Computed values

formula	symmetry	theory	result
MgNi5Zn4	P4/mmm	r2SCAN	number of 3d electrons per nickel atom in filled states 9.1; nickel 3d band centre (filled states only, Fermi level at zero) -1.77 eV; number of 3d electrons per zinc atom in filled states 10; zinc 3d band centre (filled states only, Fermi level at zero) -7.42 eV
Ag4Ca5	C2/m	r2SCAN	real dielectric function ε_1(633 nm) -9.9; imaginary part of the dielectric constant at a wavelength of 633 nm 8.1
Na2PdIrF8	P-1	r2SCAN	electric field gradient V_zz at Na -0.63 ×10²¹ V/m²; η of the EFG at Na 0.88; Na quadrupolar coupling magnitude 1.58 MHz; highest Na NQR frequency 0.885 MHz
Y2Rb2SeS3	P3m1	r2SCAN+rVV10	m_e* in the ab plane 0.54 m_e; effective electron mass in the c direction 0.69 m_e
Sr2YNbO6 (strontium yttrium niobate)	Fm-3m	r2SCAN + SOC	conduction-band spin-splitting coefficient α 0.00 eV Å
Hf2ZrAg	P4/mmm	r2SCAN	unscreened Drude ħω_p 3.38 eV; lowest principal unscreened plasma frequency 2.93 eV; ħω of the lowest plasmon 13.61 eV; LSPR quality factor −ε′/ε″ (λ = 633 nm) 0.21; absorptance averaged over the solar spectrum in the opaque limit 38 %; T_vis of a 10 nm film 20 %
Sn4Ba	I4/mmm	r2SCAN	number of 5p electrons per barium atom in filled states 6.0; barium 5p band centre (filled states only, Fermi level at zero) -14.54 eV; number of 5s electrons per tin atom in filled states 1.5; tin 5s band centre (filled states only, Fermi level at zero) -7.34 eV; number of 5p electrons per tin atom in filled states 2.8; tin 5p band centre (filled states only, Fermi level at zero) -2.99 eV
Sr3Rh2	Cmmm	r2SCAN	average Bader volume per Sr atom 28.3 Å³; average Bader volume per Rh atom 34.5 Å³
Fe2NiPt8	C2/m	r2SCAN	d_NN(Fe–Pt) 2.64 angstrom; d_NN(Ni–Pt) 2.66 angstrom
C22H30O6S2	P-1	r2SCAN+rVV10	m_h* along a 2.3 m_e; effective hole mass at 11 degrees from the direction perpendicular to the a–c plane 49 m_e
Mn12Yb2P7	P-6	r2SCAN	slope of ln(magnetic moment) vs. ln(volume) 1.18; inverse volume compressibility 80.8 GPa
C12H8N4NiO2	P2_1/c	r2SCAN+rVV10	elastic stiffness constant C44 41.9 GPa; elastic stiffness constant C55 23.4 GPa; elastic stiffness constant C66 15.6 GPa; elastic stiffness constant C15 20.9 GPa; elastic stiffness constant C25 22.7 GPa; elastic stiffness constant C35 27.8 GPa